Calculated properties

1. a-InGaO (In:Ga = 1:5), O atom (bonded to 1 In and 2 Ga; 2.82 Å from the defect) at interstitial H (charge -1; as H on metal; nearest metals Ga at 1.6 Å, Ga at 2.3 Å, Ga at 2.4 Å, Ga at 2.9 Å and In at 3.2 Å): LAK on r2SCAN geometries (remark: such values missed their lab check; a learned potential made the glass; usually not the lowest form at this charge) C_Q(¹⁷O) 5.69 MHz
2. amorphous In-Zn oxide (In:Zn = 5:1), O atom (bonded to 4 In; 3.94 Å from the defect) at interstitial H (charge +1; as a hydroxyl; nearest metals Zn at 2.3 Å, In at 2.4 Å, In at 2.4 Å, In at 2.6 Å and In at 3.7 Å): LAK on r2SCAN geometries (remark: such values missed their lab check; a learned potential made the glass) C_Q(¹⁷O) 1.80 MHz
3. a-GaZnO (Ga:Zn = 5:1), O atom (bonded to 2 Ga and 1 Zn; 2.86 Å from the defect) at an O vacancy with one H 2.1 Å away (charge -1; as H on metal; the missing O was bonded to 3 Ga; the metals nearest to the vacant site are Ga at 1.5 Å, Ga at 1.6 Å, Ga at 2.1 Å, Ga at 3.2 Å and Zn at 3.3 Å): DFT-r2SCAN (remark: such values missed their lab check; a learned potential made the glass; metals trap two of the electrons) C_Q(¹⁷O) 6.08 MHz, electric-field-gradient (EFG) asymmetry η 0.73
4. amorphous In-Ga oxide (In:Ga = 2:1), O atom (bonded to 2 In and 2 Ga; 3.40 Å from the defect) at an O vacancy (charge 0; the missing O was bonded to 2 In and 1 Ga; nearest metals Ga at 1.6 Å, In at 2.0 Å, In at 2.6 Å, In at 3.1 Å and In at 3.4 Å): DFT-r2SCAN (remark: such values missed their lab check; a learned potential made the glass) C_Q(¹⁷O) 2.37 MHz, electric-field-gradient (EFG) asymmetry η 0.77
5. amorphous Ga-Zn oxide (Ga:Zn = 1:5), O atom (of a hydroxyl; neighbours Zn at 1.98 Å (which has 4 O), Zn at 1.98 Å (4 O), Zn at 2.15 Å (5 O); H at 0.972 Å; 0.97 Å from the defect) at interstitial H (charge -1; as a hydroxyl; nearest metals Zn at 2.4 Å, Zn at 2.5 Å, Zn at 2.5 Å, Zn at 2.8 Å and Zn at 3.1 Å): DFT-r2SCAN (remark: such values missed their lab check; a learned potential made the glass; it may ionize in a larger cell; metals trap two of the electrons, and in HSE06 such forms are almost never as stable as charge +1) C_Q(¹⁷O) -6.25 MHz, electric-field-gradient (EFG) asymmetry η 0.29
6. reduced-density amorphous InGaZnO₄ (ρ = 4.75 g cm⁻³), O atom (bonded to 3 In and 1 Zn; 2.61 Å from the defect) at an O vacancy (charge +2; the missing O was bonded to 2 In and 1 Ga; nearest metals Ga at 2.1 Å, In at 2.3 Å, In at 3.2 Å, In at 3.2 Å and Zn at 4.0 Å): DFT-r2SCAN (remark: such values missed their lab check; a learned potential made the glass; includes a lasting rearrangement of the glass) C_Q(¹⁷O) -3.16 MHz, electric-field-gradient (EFG) asymmetry η 0.53
7. amorphous form of Ga₂O₃, O atom (bonded to 3 Ga at 1.88 to 1.92 Å), defect-free, melt-quenched sample 6: HSE06 on r2SCAN geometries (remark: such values missed their lab check; a learned potential made the glass) C_Q(¹⁷O) 6.50 MHz
8. amorphous In-Ga-Zn oxide (In:Ga:Zn = 3:2:1), O atom (bonded to 3 In and 1 Ga; 2.65 Å from the defect) at interstitial H (charge +1; as a hydroxyl; nearest metals Ga at 2.4 Å, In at 2.5 Å, In at 2.8 Å, In at 2.9 Å and In at 3.0 Å): DFT-r2SCAN (remark: such values missed their lab check; a learned potential made the glass) C_Q(¹⁷O) -2.77 MHz, electric-field-gradient (EFG) asymmetry η 0.61